formula  case  theory  remark  transition level above valence band of amorphous In2O3 (+5/+4) [eV]
C on O's site near the interface of amorphous HfO2 on amorphous In2O3  6.4 Å into the amorphous In2O3 from interface 1  HSE06 hybrid DFT  one site in one model; a metastable level; the glass itself may hold the carrier; includes a wider rearrangement of the stack; an unsure charge correction; this method missed its lab check  1.26